First-principles data

compound  space group  method  remark  enthalpy of formation [eV per atom]  experiment
HfV₂WN₄  Pmm2  WC  doubtful: it includes the strain energy of another functional's geometry  -1.10  -
NaAgCdS₂  P3m1  DFT (PBEsol)  -  -0.60  -
WRuNi₂  P4/mmm  DFT-LDA  -  -0.06  -
Ti4GaGe  P-6m2  r2SCAN meta-GGA  -  -0.55  -
Au₃TaSe₂Te₂  Cmm2  r2SCAN meta-GGA  -  -0.31  -
MgTi₂W  P4/mmm  DFT (PBEsol)  -  0.05  -
YGaN₂  P4̄m2  AM05  -  -0.97  -
Nb₂WVC₄  P3m1  r2SCAN meta-GGA  -  -0.20  -
NiIr2  P-3m1  HSE06 hybrid DFT  -  -0.07  -
RbNbO3  R3m  HSE06 hybrid DFT  -  -2.51  -
YAsO₃  R3m  HSE06 hybrid DFT  -  -2.55  -
ZnSc₂GeO₆  P3̄m1  DFT-LDA  doubtful: it includes the strain energy of another functional's geometry  -2.52  -
LaYCu₂O₆  R32  WC  -  -2.04  -
BeZnSe2  Pmc21  PBEsol+D3(BJ)  doubtful: it includes the strain energy of another functional's geometry  -0.65  -
tetragonal lithium metaborate  -  SOGGA  -  -2.45  LiBO2 (monoclinic, P21/c): formation enthalpy = -1019.2 kJ/mol (298 K)
Rb₃K₃OSe₂  Fmm2  SevenNet-0 (machine-learned potential)  -  -1.00  -